Within HSE06 hybrid DFT, the Sc-C pair (Sc_Hf–C_O) in m-hafnium oxide (energetically preferred configuration in each charge state) (remark: not checked against measurements) is found to have a shift of the defect formation energy on -1.5% hydrostatic volume change, q = +3, Fermi level pinned at the valence band maximum of 69 meV, a shift of the defect formation energy on +1.5% hydrostatic volume change, q = +3, Fermi level pinned at the valence band maximum of -118 meV, a ΔE_form (+2% biaxial strain, (001) plane, q = +3, EF at VBM) of -276 meV, a ΔE^f (q = +3, EF = Ev, σ ∥ [100], ε = -1%) of -30 meV and a ΔE^f (q = +3, EF = Ev, σ ∥ [100], ε = +1%) of 13 meV.
Within HSE06 hybrid DFT, the N-Ga pair (N_O–Ga_In) in c-indium oxide (energetically preferred configuration in each charge state) (remark: the supercell may bias an open shell's anisotropy; not checked against measurements) is found to have a change in defect formation energy at -1.5% volumetric strain under hydrostatic deformation, charge state 0 of -95 meV, a change in defect formation energy at +1.5% volumetric strain under hydrostatic deformation, charge state 0 of 89 meV, a ΔEf at -2% biaxial strain in the (001) plane, lowest-energy defect orientation, q = 0 of -209 meV, a ΔEf at +2% biaxial strain in the (001) plane, lowest-energy defect orientation, q = 0 of 52 meV, a change in defect formation energy at -1% strain under uniaxial stress along [110] for charge state 0, most favorable orientation of -36 meV and a change in defect formation energy at +1% strain under uniaxial stress along [110] for charge state 0, most favorable orientation of -9 meV.
Within HSE06 hybrid DFT, the Mg-F pair (Mg_Zr–F_O) in monoclinic zirconia (P21/c) (energetically preferred configuration in each charge state) (remark: not checked against measurements) is found to have a shift of the defect formation energy on -1.5% hydrostatic volume change, q = -1, Fermi level pinned at the valence band maximum of 7 meV, a shift of the defect formation energy on +1.5% hydrostatic volume change, q = -1, Fermi level pinned at the valence band maximum of 9 meV, a ΔE_form (-2% biaxial strain, (001) plane, q = -1, EF at VBM) of 24 meV, a ΔE_form (+2% biaxial strain, (001) plane, q = -1, EF at VBM) of -19 meV, a ΔE^f (q = -1, EF = Ev, σ ∥ [100], ε = -1%) of 41 meV and a ΔE^f (q = -1, EF = Ev, σ ∥ [100], ε = +1%) of -40 meV.
Within HSE06 hybrid DFT, B on Si's site next to a vacancy of Si in 3C-SiC (F-43m) (in its lowest form at each charge) (remark: the spin is unsure; not checked against measurements) is found to have a shift of the defect formation energy on -1.5% hydrostatic volume change, q = -1, Fermi level pinned at the valence band maximum of -75 meV, a shift of the defect formation energy on +1.5% hydrostatic volume change, q = -1, Fermi level pinned at the valence band maximum of 55 meV, a ΔEf at -2% biaxial strain in the (001) plane, lowest-energy defect orientation, q = -1, EF = E_VBM of -313 meV, a ΔEf at +2% biaxial strain in the (001) plane, lowest-energy defect orientation, q = -1, EF = E_VBM of -160 meV, a strain-induced shift in formation energy for the lowest-energy defect orientation, uniaxial stress along [110], -1% strain, q = -1, EF = E_VBM of -121 meV and a strain-induced shift in formation energy for the lowest-energy defect orientation, uniaxial stress along [110], +1% strain, q = -1, EF = E_VBM of -35 meV.
The vacancy-Mg pair (V_O–Mg_Cu) in cuprite cuprous oxide (energetically preferred configuration in each charge state) was studied in HSE06 hybrid DFT (remark: not checked against measurements), where its shift of the defect formation energy on -1.5% hydrostatic volume change, q = -1, Fermi level pinned at the valence band maximum equals -283 meV, its shift of the defect formation energy on +1.5% hydrostatic volume change, q = -1, Fermi level pinned at the valence band maximum equals 238 meV, its ΔEf at -2% biaxial strain in the (001) plane, lowest-energy defect orientation, q = -1, EF = E_VBM equals -264 meV, its ΔEf at +2% biaxial strain in the (001) plane, lowest-energy defect orientation, q = -1, EF = E_VBM equals -169 meV, its strain-induced shift in formation energy for the lowest-energy defect orientation, uniaxial stress along [110], -1% strain, q = -1, EF = E_VBM equals -101 meV and its strain-induced shift in formation energy for the lowest-energy defect orientation, uniaxial stress along [110], +1% strain, q = -1, EF = E_VBM equals -67 meV.
Within HSE06 hybrid DFT, Nb on a lattice site (Nb_Ge) in diamond-cubic germanium (Fd-3m) (energetically preferred configuration in each charge state) is found to have a change in defect formation energy at -1.5% volumetric strain under hydrostatic deformation, charge state 0 of 66 meV, a change in defect formation energy at +1.5% volumetric strain under hydrostatic deformation, charge state 0 of -63 meV, a ΔEf at -2% biaxial strain in the (001) plane, lowest-energy defect orientation, q = 0 of 24 meV, a change in defect formation energy at -1% strain under uniaxial stress along [110] for charge state 0, most favorable orientation of 7 meV and a change in defect formation energy at +1% strain under uniaxial stress along [110] for charge state 0, most favorable orientation of -38 meV.
Within HSE06 hybrid DFT, the Ti-Li pair (Ti_Mg–Li_Mg) in periclase (magnesium oxide) (energetically preferred configuration in each charge state) (remark: not checked against measurements) is found to have a shift of the defect formation energy on -1.5% hydrostatic volume change, q = +1, Fermi level pinned at the valence band maximum of -4 meV, a shift of the defect formation energy on +1.5% hydrostatic volume change, q = +1, Fermi level pinned at the valence band maximum of 2 meV, a ΔEf at -2% biaxial strain in the (001) plane, lowest-energy defect orientation, q = +1, EF = E_VBM of -1 meV, a ΔEf at +2% biaxial strain in the (001) plane, lowest-energy defect orientation, q = +1, EF = E_VBM of 1 meV, a strain-induced shift in formation energy for the lowest-energy defect orientation, uniaxial stress along [110], -1% strain, q = +1, EF = E_VBM of 20 meV and a strain-induced shift in formation energy for the lowest-energy defect orientation, uniaxial stress along [110], +1% strain, q = +1, EF = E_VBM of 43 meV.
Within HSE06 hybrid DFT, the C-C pair (C_O–C_O) in HfZrO4 (HZO) (Pc) (chemically ordered alloy, most stable configuration at every charge state) (remark: not checked against measurements) is found to have a shift of the defect formation energy on -1.5% hydrostatic volume change, q = +2, Fermi level pinned at the valence band maximum of 148 meV, a shift of the defect formation energy on +1.5% hydrostatic volume change, q = +2, Fermi level pinned at the valence band maximum of -158 meV, a ΔE_form (-2% biaxial strain, (001) plane, q = +2, EF at VBM) of 199 meV, a ΔE_form (+2% biaxial strain, (001) plane, q = +2, EF at VBM) of -207 meV, a ΔE^f (q = +2, EF = Ev, σ ∥ [100], ε = -1%) of 3 meV and a ΔE^f (q = +2, EF = Ev, σ ∥ [100], ε = +1%) of -1 meV.
Within HSE06 hybrid DFT, a Be substitutional on Ga (Be_Ga) in zinc-blende gallium antimonide (F-43m) (energetically preferred configuration in each charge state) (remark: not checked against measurements) is found to have a shift of the defect formation energy on -1.5% hydrostatic volume change, q = -1, Fermi level pinned at the valence band maximum of -87 meV, a shift of the defect formation energy on +1.5% hydrostatic volume change, q = -1, Fermi level pinned at the valence band maximum of 81 meV, a ΔE_form (-2% biaxial strain, (001) plane, q = -1, EF at VBM) of -217 meV, a ΔE_form (+2% biaxial strain, (001) plane, q = -1, EF at VBM) of -18 meV, a ΔE^f (q = -1, EF = Ev, σ ∥ [110], ε = -1%) of -93 meV and a ΔE^f (q = -1, EF = Ev, σ ∥ [110], ε = +1%) of -3 meV.
Sc on a lattice site (Sc_Fe) in bcc iron (Im-3m) was studied in RPBE (remark: this method missed its lab check), where its formation energy change ΔE_form for a -1.5% hydrostatic change in cell volume equals 131 meV, its formation energy change ΔE_form for a +1.5% hydrostatic change in cell volume equals -134 meV, its strain-induced change in formation energy, (110) biaxial strain of -2% equals 208 meV, its strain-induced change in formation energy, (110) biaxial strain of +2% equals -194 meV, its formation energy relative to the unstrained crystal at -1% strain under [100] uniaxial stress equals 26 meV and its formation energy relative to the unstrained crystal at +1% strain under [100] uniaxial stress equals -27 meV.
Within HSE06 hybrid DFT, the vacancy-C pair (V_Al–C_Al) in alpha-alumina (energetically preferred configuration in each charge state) (remark: not checked against measurements) is found to have a shift of the defect formation energy on -1.5% hydrostatic volume change, q = -2, Fermi level pinned at the valence band maximum of 135 meV, a shift of the defect formation energy on +1.5% hydrostatic volume change, q = -2, Fermi level pinned at the valence band maximum of -162 meV, a ΔE_form (-2% biaxial strain, (001) plane, q = -2, EF at VBM) of -207 meV, a ΔE_form (+2% biaxial strain, (001) plane, q = -2, EF at VBM) of -418 meV, a strain-induced shift in formation energy for the lowest-energy defect orientation, uniaxial stress along [100], -1% strain, q = -2, EF = E_VBM of -29 meV and a strain-induced shift in formation energy for the lowest-energy defect orientation, uniaxial stress along [100], +1% strain, q = -2, EF = E_VBM of -66 meV.
The vacancy-F pair (V_Be–F_O) in wurtzite beryllium oxide (P63mc) (energetically preferred configuration in each charge state) was studied in HSE06 hybrid DFT (remark: the spin is unsure; not checked against measurements), where its shift of the defect formation energy on -1.5% hydrostatic volume change, q = +1, Fermi level pinned at the valence band maximum equals 53 meV, its shift of the defect formation energy on +1.5% hydrostatic volume change, q = +1, Fermi level pinned at the valence band maximum equals -67 meV, its ΔE_form (-2% biaxial strain, (001) plane, q = +1, EF at VBM) equals 124 meV, its ΔE_form (+2% biaxial strain, (001) plane, q = +1, EF at VBM) equals -88 meV, its strain-induced shift in formation energy for the lowest-energy defect orientation, uniaxial stress along [100], -1% strain, q = +1, EF = E_VBM equals -5 meV and its strain-induced shift in formation energy for the lowest-energy defect orientation, uniaxial stress along [100], +1% strain, q = +1, EF = E_VBM equals -22 meV.